First-principles data

## bare Si(100), with buckled dimers (p(2×2)), one impact of a neutral 25 eV Br atom, incident along the normal, aimed at a point 0.1 Å from the highest Si atom, on a line that passes 0.10 Å from Si at the top and 1.82 Å from Si 1.4 Å below the top, slab at 0 K
r2SCAN molecular dynamics results
remark: one trajectory, not a mean
max. Br depth relative to the highest host atom (positive below, negative above): 2.05 Å
minimum projectile–Si distance along the trajectory: 1.60 Å
maximum recoil energy E_r,max of Si slab atoms: 19.06 eV